DFT results

formula	method	remark	result
amorphous antimony-selenium (15 at.% Sb and 85 at.% Se)	r2SCAN with HSE06's shift	-	calculated Tauc gap 1.522 eV; refractive index at 1550 nm 2.784
amorphous As11Sb10Se79	r2SCAN with HSE06's shift	-	calculated Tauc gap 1.561 eV; refractive index at 1550 nm 2.737
amorphous As19Te59Se22	r2SCAN with HSE06's shift	-	calculated Tauc gap 0.880 eV
amorphous Si-B-La-O (cation ratio Si:B:La = 70:15:15)	r2SCAN+U with HSE06's shift	a learned potential made the glass	calculated Tauc gap 6.778 eV; refractive index at 633 nm 1.583
amorphous Sb3Se2	r2SCAN with HSE06's shift	a learned potential made the glass; this method failed a lab check: Tauc gap, between like materials	calculated Tauc gap 0.539 eV
amorphous Ga13Se87	r2SCAN with HSE06's shift	-	calculated Tauc gap 1.435 eV
amorphous germanium-tellurium-selenium (48 at.% Ge, 34 at.% Te and 18 at.% Se)	r2SCAN with HSE06's shift	a learned potential made the glass; this method failed a lab check: Tauc gap, between like materials	calculated Tauc gap 0.555 eV
amorphous arsenic-antimony-selenium-sulfur (11 at.% As, 17 at.% Sb, 61 at.% Se and 11 at.% S)	r2SCAN with HSE06's shift	-	calculated Tauc gap 1.590 eV; refractive index at 1550 nm 2.807
amorphous (Al0.7La0.3)2O3	r2SCAN+U with HSE06's shift	a learned potential made the glass	calculated Tauc gap 5.625 eV; refractive index at 633 nm 1.808
amorphous germanium-tellurium-selenium (5 at.% Ge, 37 at.% Te and 58 at.% Se)	r2SCAN with HSE06's shift	-	calculated Tauc gap 1.030 eV
amorphous antimony-tellurium-sulfur (12 at.% Sb, 78 at.% Te and 10 at.% S)	r2SCAN with HSE06's shift	-	calculated Tauc gap 0.824 eV; refractive index at 1550 nm 4.035
amorphous Si-La-O (cation ratio Si:La = 67:33)	r2SCAN+U with HSE06's shift	a learned potential made the glass	calculated Tauc gap 6.432 eV; refractive index at 633 nm 1.704
amorphous Al64Si29La7 oxynitride with 22% N	r2SCAN+U with HSE06's shift	a learned potential made the glass	calculated Tauc gap 5.270 eV; refractive index at 633 nm 1.778
amorphous antimony-tellurium (44 at.% Sb and 56 at.% Te)	r2SCAN with HSE06's shift	a learned potential made the glass; this method failed a lab check: Tauc gap, between like materials	calculated Tauc gap 0.629 eV
amorphous As5Te81Se14	r2SCAN with HSE06's shift	-	calculated Tauc gap 0.714 eV
amorphous Si-La-P-O (cation ratio Si:La:P = 60:30:10)	r2SCAN+U with HSE06's shift	a learned potential made the glass	calculated Tauc gap 6.668 eV; refractive index at 633 nm 1.662
amorphous germanium-antimony-tellurium (34 at.% Ge, 34 at.% Sb and 32 at.% Te)	r2SCAN with HSE06's shift	a learned potential made the glass; this method failed a lab check: Tauc gap, between like materials	calculated Tauc gap 0.363 eV
amorphous germanium-antimony-tellurium (36 at.% Ge, 30 at.% Sb and 34 at.% Te)	r2SCAN with HSE06's shift	a learned potential made the glass; this method failed a lab check: Tauc gap, between like materials	calculated Tauc gap 0.385 eV
amorphous arsenic-tellurium-selenium (14 at.% As, 34 at.% Te and 52 at.% Se)	r2SCAN with HSE06's shift	-	calculated Tauc gap 1.119 eV; refractive index at 1550 nm 3.169
amorphous Ga17Se83	r2SCAN with HSE06's shift	-	calculated Tauc gap 1.350 eV
amorphous germanium-antimony-tellurium (22 at.% Ge, 39 at.% Sb and 39 at.% Te)	r2SCAN with HSE06's shift	a learned potential made the glass; this method failed a lab check: Tauc gap, between like materials	calculated Tauc gap 0.396 eV
amorphous Ge39Sb27Te34	r2SCAN with HSE06's shift	a learned potential made the glass; this method failed a lab check: Tauc gap, between like materials	calculated Tauc gap 0.221 eV
amorphous Ge47Te53	r2SCAN with HSE06's shift	a learned potential made the glass; this method failed a lab check: Tauc gap, between like materials	calculated Tauc gap 0.389 eV
amorphous antimony-tellurium (54 at.% Sb and 46 at.% Te)	r2SCAN with HSE06's shift	a learned potential made the glass; this method failed a lab check: Tauc gap, between like materials	calculated Tauc gap 0.503 eV